Computed values

| Formula | System | Functional | Remark | min E<sub>seg</sub> vs. substitutional solute in bulk Cu (E<sub>seg</sub> < 0: segregation favored) [eV] |
|---|---|---|---|---|
| F at the Σ3 (112)[1-10] symmetric tilt grain boundary in fcc Cu | one solute atom per 0.63 nm² | PBEsol | the same calculation in r2SCAN missed its lab check | -0.41 |